Crystal	Space group	System	Theory	Remark	Result
hexagonal YGaO₃	#185	oxygen-site phosphorus (site 3 of 4), on 1 of 18 sublattice sites	HSE	-	substitution energy 7.4 eV
LaRuCoB₂ (100) surface	#119	9.4-Å-thick slab	GGA-PBEsol	-	surface energy 2.4 J/m2
Mg4IrRhSn2	P-6m2	-	OFR2	-	density of states within about 0.4 eV of the Fermi level 0.399 states/eV per atom
Ca₂NbN₃	#36	-	GGA-PBEsol	-	bulk modulus 94 GPa
barium tetrafluorobromate	#82	fluorine-site chlorine (site 2 of 4), on 1 of 32 sublattice sites	WC	doubtful: it includes the strain energy of another functional's geometry	substitution energy 1.7 eV
CaVGe₃	#194	-	PET-OMAD-S (machine-learned potential)	-	volume 18 Å³/atom
Hf2PdCu	P4/mmm	-	PET-MAD-S 1.6 (machine-learned potential)	-	shear modulus (Hill average) 25.93 GPa; Young's modulus (Hill average) 73.14 GPa; elastic constant C11 154.1 GPa; elastic constant C12 138.9 GPa; elastic constant C13 126.5 GPa; elastic constant C33 140.5 GPa
YScAl₄	#216	-	vdW-DF3-opt1	-	density of states within about 0.4 eV of the Fermi level 0.566 states/eV per atom
Rb₂SrZn₂Se₂S₂	#8	-	MACE-MPA-0 (machine-learned potential)	-	transverse speed of sound in a polycrystal 1.823 km/s; elastic Debye temperature 196.4 K
MgCd₅ZnTe₇	#160	neutral vacant tellurium site (site 6 of 7), 42-atom simulation cell	HSE	-	theoretical widest gap near the Fermi level 1.643 eV; theoretical gap between filled and empty levels 1.643 eV
Sc₃InGa₂Al₄N₁₀	#5	-	HSE	-	energy of mixing from In2GaAl2N5 and Sc2GaAl2N5 in the I-4m2 structure -4.834 meV/atom
Pd₅Sn	#155	-	GGA-PBEsol	-	theoretical band gap 0.0 eV
V₉Cu	#65	-	r²SCAN	-	lattice constant a 3.035 Å; lattice constant b 3.968 Å; lattice constant c 21.69 Å; density 6.637 g/cm³; mean distance to the nearest neighbour 2.498 Å; shortest distance between two atoms 2.498 Å
Mn₂CuAs₂O₈ (001) surface	#2	18.5-Å-thick slab	HSE	-	theoretical band gap 2.4 eV
Ga₄AlP₃Sb₂ (010) surface	#8	8.1-Å-thick slab	HSE	-	theoretical band gap 1.6 eV
Hf₂Ti₄SiGeO₁₆	#71	-	LAK	-	mean electron effective mass 1.57 m_e
In3AsSb2	Cmc21	(010) surface, 9.3 Å film	WC	doubtful: it includes the strain energy of another functional's geometry	surface energy 0.4 J/m2
FeCoNi3	I4mm	(110) surface, 6.9 Å film	MEAM (force field)	-	surface energy 2.0 J/m2
hexagonal iron germanide	-	iron-site aluminum, on 1 of 18 sublattice sites	r²SCAN	-	density of states within about 0.4 eV of the Fermi level 0.530 states/eV per atom; spin polarisation near the Fermi level -8.58 %; net spin moment of the cell 37.6 μB; largest spin moment on one atom 2.591 μB
CaIr4Si2	P42/mnm	(001) surface, 7.6 Å film	HSE	-	theoretical band gap 0.0 eV
Fe₈Al	#139	iron-site platinum (next to 1 Al and 13 Fe), on 1 of 24 sublattice sites	r2SCAN+rVV10	doubtful: it includes the strain energy of another functional's geometry	substitution energy -0.8 eV
ordered NbAs₀.₃₇₅P₀.₆₂₅	#38	neutral vacant phosphorus site (site 1 of 4), 32-atom simulation cell	DFT-LDA	-	theoretical gap between filled and empty levels 0.000 eV
In₂BiSe	#12	-	BEEF-vdW	-	volume 30 Å³/atom
RhPt₈	#139	-	r²SCAN	-	density of states within about 0.4 eV of the Fermi level 1.527 states/eV per atom
MgCd₄SeTe₄	#8	-	r²SCAN	-	lattice constant a 7.910 Å; lattice constant b 4.567 Å; lattice constant c 18.80 Å
Ca₃VN₃	#63	-	DFT-LDA	doubtful: it includes the strain energy of another functional's geometry	formation energy -1.6 eV/atom
Zr6CoSi2	P31m	neutral Si vacancy, 27-atom cell	vdW-DF-cx	-	density of states within about 0.4 eV of the Fermi level 1.106 states/eV per atom
A15 Nb3Al	Pm-3n	As substituting for Nb, 1 in 24	r²SCAN	-	density of states within about 0.4 eV of the Fermi level 0.963 states/eV per atom
Ag₂Cr₂SiS₆ (010) surface	#12	10.2-Å-thick slab	HSE	not the ground state	net magnetic moment 0.5 μB/atom
TiCo6Si6	P-31m	Sb substituting for Si (site 1 of 3), 1 in 18	PET-OMat-S (machine-learned potential)	-	substitution energy 2.3 eV
Ti₃Co₂Ga₃ (101̄0) surface	#189	11.4-Å-thick slab	DFT-LDA	-	density of states within about 0.2 eV of the Fermi level 0.745 states/eV per atom
Zr₃TiIn₃Se₈	#166	neutral neon at an interstitial site, 30-atom cell, μ_i = μ_i(pure element)	PET-MAD-S 1.6 (machine-learned potential)	-	formation energy 0.1 eV